Relaxed structures from a DFT study of MgZnO2 (Pmc21) with Hf on 6.25% of the Mg sites (1.3×10²¹ cm⁻³); ordered alloy, periodic array of neutral dopants, at the undoped r2SCAN lattice

They can include metastable forms, forms that only their symmetry keeps from distorting, and reference structures, such as a clean host or a free molecule. Many lattices were held, and may come from another functional.

A doped cell (1 Hf, 15 Mg, 32 O and 16 Zn atoms), relaxed in r2SCAN on the undoped crystal's lattice:
64
Lattice="6.5291 5.614 5.1527 -6.5291 -5.614 5.1527 6.5291 -5.614 -5.1527" pbc="T T T"
Mg 3.264 -6.579 -2.572
Zn 4.843 -3.727 -2.464
Zn 8.215 -3.727 -2.464
O 6.529 -4.718 -2.081
O 3.245 -4.718 -1.955
Mg 6.529 -4.664 -0.065
Zn 1.643 -7.402 -0.016
Mg 0 -4.663 0.012
Mg 3.262 -4.678 0.012
Zn 1.713 -1.932 -0.02
Zn 4.91 -1.861 0.016
Zn 8.148 -1.861 0.016
Hf 0 -10.288 0.084
O 1.66 -9.376 0.596
O 0 -6.535 0.628
O 3.27 -6.537 0.622
O 1.634 -3.771 0.598
O 4.909 -3.771 0.56
O 8.149 -3.771 0.56
O 0 -0.938 0.646
O 3.264 -0.911 0.615
O 6.529 -0.906 0.612
O 9.794 -0.911 0.615
Zn 4.84 -3.726 2.527
Zn 8.219 -3.726 2.527
Mg -3.273 -6.576 2.584
Mg 0 -6.568 2.596
Mg 3.273 -6.576 2.584
Zn -1.63 -3.77 2.587
Zn 1.63 -3.77 2.587
Mg 3.265 -0.965 2.581
Mg 6.529 -0.961 2.574
Zn 4.914 1.85 2.59
Zn 8.144 1.85 2.59
Mg 0 -1.031 2.663
O -1.638 -7.465 3.173
O 1.638 -7.465 3.173
O -3.275 -4.711 3.193
O 0 -4.704 3.196
O 3.275 -4.711 3.193
O -1.652 -1.887 3.169
O 1.652 -1.887 3.169
O 4.901 -1.876 3.163
O 8.157 -1.876 3.163
O 3.284 0.896 3.197
O 6.529 0.895 3.203
O 6.529 -4.753 3.272
Mg -3.193 -4.675 5.148
Mg 3.193 -4.675 5.148
Zn 4.886 -1.788 5.136
Zn 4.816 3.682 5.133
Mg 0 -4.656 5.16
Zn -1.641 -1.877 5.157
Zn 1.641 -1.877 5.157
Mg 3.268 0.936 5.165
O 4.869 -3.762 5.749
O 0 -0.902 5.717
O -1.617 -3.748 5.757
O 1.617 -3.748 5.757
O 3.259 -0.923 5.775
O 4.895 1.843 5.751
Mg 0 -1.015 7.668
O -1.622 -1.867 8.318
O 1.622 -1.867 8.318
